## MoS$_{2}$Te$_{2}$Ti [P3m1, no. 156], shear strain of +1.5% between the [11$\bar{2}$0] and [0001] directions
rVV10 results
remark: without LO-TO splitting
top optical phonon: 374 cm-1

## InBPAs [Pmm2]
GGA-PBEsol results
energy of formation: 0.03 eV/atom